DFT results

An In atom (with a share of the trapped electrons; neighbours O at 2.08, 2.10 and 2.36 Å; nearest metal Zn at 2.93 Å; 3.27 Å from the defect) at an O vacancy holding one H (charge -1; as H on metal; the missing O was bonded to 2 In, 1 Ga and 1 Zn; nearest metals Zn at 1.6 Å, Ga at 2.2 Å, In at 2.4 Å, Ga at 3.1 Å and In at 3.3 Å) in amorphous InGaZnO4 was studied in LAK on r2SCAN geometries (remark: such values missed their lab check, which had only other elements; a learned potential made the glass; metals trap two of the electrons, and in HSE06 such forms are almost never as stable as charge +1), where its ¹¹⁵In quadrupolar coupling constant C_Q equals 468 MHz and its EFG asymmetry parameter η equals 0.43.